* amorphous indium-gallium oxide (1:2 In:Ga), O atom (bonded to 2 In and 1 Ga at 1.82 to 2.19 Å), defect-free, melt-quenched sample 6: HSE06 on r²SCAN geometries (remark: such values missed their lab check; a learned potential made the glass) NQCC C_Q for ¹⁷O 5.71 MHz
* anatase TiO2 (I41/amd), Mg on Ti's site next to interstitial H, charge 0, spin 1/2, about Cs symmetry, nucleus: Mg with 6 O at 2.04 to 2.18 Å, part of the defect, 2.18 Å from the atom with the most spin: DD-PBE0 on HSE06 geometries (remark: this charge is never the stable one) ²⁵Mg quadrupolar coupling constant C_Q 4.66 MHz, spin-up minus spin-down electron count in the atom's Voronoi cell -0.001 electrons
* GaP, point defect Mo_Ga, charge -1, atom: Ga with 4 P at 2.36 to 2.37 Å, 3.8 Å from the defect: r²SCAN ground-state partial charge on gallium from Bader analysis 0.77 e, shift in the QTAIM atomic charge of Ga from its value in the defect-free crystal -0.03 e
* c-BN, point defect Si_i, defect charge +2, concentration 1e20 cm⁻³, carrier-phonon scattering not included: HSE06 (partly with r²SCAN force constants) + T-matrix and Boltzmann transport (remark: the same calculation in r2SCAN missed its lab check on dopants that give free carriers; the defect's scattering is probably a little low; from a small supercell, whose images affect the defect strongly) lattice thermal conductivity at 300 K with defect scattering from force-constant changes only (defect mass neglected) 260 W m-1 K-1
* (CH3)2NNH2* dissociation to CH3N(CH2)NH2* + H* on CH3/Ru(0001) with 5.9 CH3 species/nm², slab cell with a surface area of 1.02 nm²: harmonic transition-state theory on rev-vdW-DF2 (remark: this method missed its lab check on clean surfaces' barriers; may be too fast, as any rise to the separated fragments isn't counted) log₁₀ of the forward rate constant k_f (s⁻¹) at 200 °C 7.9, log₁₀ of the forward rate constant k_f (s⁻¹) at 300 °C 8.5, log₁₀ of the forward rate constant k_f (s⁻¹) at 400 °C 9.0
* atomic Cl coadsorbed with a pre-existing Co adlayer (5.4 atoms nm⁻²) on Si-terminated CoSi2(111), slab cell with a surface area of 1.12 nm²: rev-vdW-DF2 q_Bader(ads) -0.51 e, ΔΦ_ads 0.25 eV, upper end of the adsorbate's harmonic vibrational spectrum 198 1/cm
* gaseous VS, name: vanadium monosulfide: G0W0@ωB97X-D3(BJ)//ωB97X-D3(BJ) (remark: not checked against measurements) E_B of occupied level 1 (numbered from the HOMO, degenerate levels grouped) 7.8 eV, E_B of occupied level 2 (numbered from the HOMO, degenerate levels grouped) 8.3 eV, E_B of occupied level 3 (numbered from the HOMO, degenerate levels grouped) 8.8 eV, E_B of occupied level 4 (numbered from the HOMO, degenerate levels grouped) 8.9 eV, E_B of occupied level 5 (numbered from the HOMO, degenerate levels grouped) 9.5 eV, E_B of occupied level 6 (numbered from the HOMO, degenerate levels grouped) 9.9 eV
* gas-phase dissociative ionization e⁻ + CoCp(chd) → CoCp⁺ + chd + 2 e⁻, chd: 1,3-cyclohexadiene: PBE0-D3(BJ)//ωB97X-D3(BJ) (remark: not checked against measurements; the double hybrid and the other functionals disagree) E_th (thermochemical, 0 K) 9.02 eV
* C dangling bond (backed by three Si, a C adatom over a second-layer C) with added SH near the interface of SiO2 on the polar faces of 4H-SiC, 0.4 Å from interface 1 on the amorphous SiO2 side, Si-face (0001) 4H-SiC/SiO2 interface: HISS (remark: one site in one model; the site was built around H, so may be tight; a lower structure may be missing; the passivant also bonds to other atoms; the defect moves or rebonds away from this site; not checked against measurements) energy released on binding a free SH radical (positive if bound), charge +1 throughout 1.93 eV, binding energy (positive if bound) relative to a free SH radical (Fermi level at the VBM of 4H-SiC) 2.99 eV, binding energy (positive if bound) relative to a free SH radical (Fermi level at mid-gap of 4H-SiC) 1.93 eV
* CO2(ads) on RuAl(100) (Al-term., 11.2 CO/nm² preadsorbed), slab cell with a surface area of 1.07 nm²: r²SCAN+rVV10//rev-vdW-DF2 (remark: the same calculation in rev-vdW-DF2 missed its lab check on clean surfaces; an adsorbed state may be short-lived) adsorption energy (negative values indicate binding) -0.14 eV
* bare α-Al2O3(0001), reaction SiH2(NEt2)2 → SiH2(NEt2)* + NEt2* (dissociative adsorption), A_cell = 1.37 nm²: r²SCAN+rVV10 E_HOMO − E_vac of the slab before the reaction step -6.70 eV, slab LUMO energy relative to vacuum before the reaction step -1.34 eV, Δμ_z (outward), adsorbed-product state minus pre-step surface -0.36 e Å
* reaction Zr(CH3CH(CH2)CH3)F3* → Zr(CH3C(CH2)CH3)F3* + H* on Al-terminated D023-ZrAl3(110): rev-vdW-DF2 (remark: this method missed its lab check; the barrier may be too low, as DFT didn't follow the whole path) activation barrier relative to the adsorbed reactant 0.39 eV